Simulation summary

monoclinic caesium lithium sulphate by DFT-r2SCAN → conduction-band effective mass at 9° from the a axis 0.52 m0, conduction-band effective mass at 9° from the normal to the (001) plane 0.53 m0, conduction-band effective mass along b 0.58 m0
Li4FeH6 [R-3c] by DFT-r2SCAN → electron effective mass in the ab plane 1.1 m0, electron effective mass along c 1.2 m0
MgV2O4 [C2/c] by r2SCAN+U → conduction-band effective mass at 13° from the a axis 7.8 m0, conduction-band effective mass along b 10 m0, conduction-band effective mass at 13° from the normal to the (001) plane 38 m0
Rb2C2O4 [Pbam] by DFT-r2SCAN → electron effective mass along c 1.3 m0, effective electron mass in the a direction 1.6 m0, conduction-band effective mass along b 2.6 m0
LiNaS [Pnma] by DFT-r2SCAN → electron effective mass along c 0.33 m0, effective electron mass in the a direction 0.35 m0, conduction-band effective mass along b 0.36 m0
strontium thioaluminate [Cccm] by DFT-r2SCAN → conduction-band effective mass along b 0.52 m0, effective electron mass in the a direction 0.54 m0, electron effective mass along c 1.9 m0
PdTlKBr4 [Pmmm] by r2SCAN+rVV10 → conduction-band effective mass along b 0.51 m0, electron effective mass along c 0.58 m0, effective electron mass in the a direction 4.6 m0
ZrLi2Rb2Te4 [C222] by r2SCAN+rVV10 → effective electron mass in the a direction 0.78 m0, conduction-band effective mass along b 1.8 m0, electron effective mass along c 2.3 m0
Cr4AlPdS8 [I-4m2] by DFT-r2SCAN → electron effective mass in the ab plane 9.2 m0, electron effective mass along c 5.4 m0
VNpTlO6 [C2] by DFT-r2SCAN → effective electron mass in the a direction 3.8 m0, conduction-band effective mass along b 4.4 m0
C3H12N12O2 [P-1] by r2SCAN+rVV10 → electron effective mass at 6° from the b axis 4.4 m0, effective electron mass at 12° to the a* axis 18 m0
Cd(CH4N2S)2(SCN)2·2H2O [P-1] by r2SCAN+rVV10 → m_e* at 4° from [1−10] 1.2 m0, m_e* at 10° from [11−1] 1.8 m0, m_e* at 7° from [111] 7.2 m0
NiCdNa2Cl6 [R3] by r2SCAN+U → electron effective mass in the ab plane 4.2 m0, electron effective mass along c 43 m0
indium zinc sulfide [R3m] by r2SCAN+rVV10 → electron effective mass in the ab plane 0.19 m0, electron effective mass along c 0.17 m0
KRbAs2P [Fmmm] by r2SCAN+rVV10 → electron effective mass along c 0.25 m0, effective electron mass in the a direction 1.1 m0, conduction-band effective mass along b 1.5 m0
magnesium orthotellurate [R-3] by DFT-r2SCAN → electron effective mass in the ab plane 0.44 m0, electron effective mass along c 0.49 m0